Within HSE, Ga on As's site next to O on As's site in zinc-blende GaAs (F-43m) (charge 0, spin 1/2, about C1 symmetry, nucleus: As with 4 Ga at 2.46 to 2.52 Å, 3.77 Å from the atom with the most spin) (remark: the isotropic part lacks core polarization; in a test radical the isotropic part was over 25% off the all-electron value) is found to have an arsenic-75 hyperfine tensor eigenvalue with the smallest absolute value of 42.7 MHz, a ⁷⁵As hyperfine principal component A2 (ordered by magnitude) of 45.9 MHz and a ⁷⁵As A-tensor principal value A3 (ordered by increasing magnitude) of 126 MHz.